Calculated properties

Compound, Symmetry, Functional, Average distance d_avg from Pd to the 4 nearest atoms [Å]
Na4CuPdF8, P-1, r2SCAN, 1.976
Cs2Pd2PtS4, Fmmm, PBEsol, 2.345
PdSeS, P21/c, PBEsol, 2.381